Crystal & Space group & Case & Functional & Remark & Result \\
\hline
IrAsTe & Pmn21 & - & LDA & - & V/N 20.3 Å^3/atom \\
In3ScSe4Te2 & Cm, no. 8 & - & HSEsol+SOC & - & computed E_g (direct) 0.205 eV \\
ZnMgS2 & Pmc21, no. 26 & - & PBEsol+D3(BJ) & doubtful: it includes the strain energy of another functional's geometry & enthalpy of formation -1.17 eV per atom \\
Sc2HfN2 & R-3m & - & rVV10 & - & frequency of the lowest Γ-point optical mode (negative values denote imaginary frequencies) 151.3 cm-1 \\
Fe2LaSi2 & I4/mmm, no. 139 & - & PBEsol & without LO-TO splitting & ω_max(Γ) 426 cm-1 \\
ThTeF2 & Pmmn, no. 59 & - & HSE06 & - & computed E_g (direct) 2.105 eV \\
Zr2GaN & R3m & - & MACE-MPA-0 (machine-learned potential) & - & frequency of the lowest Γ-point optical mode (negative values denote imaginary frequencies) 100.8 cm-1 \\
Al3InSb4 & Pmm2, no. 25 & under uniaxial strain of +1.6% in the [100] direction, other dimensions fixed & PBEsol & without LO-TO splitting & ω_max(Γ) 318 cm-1 \\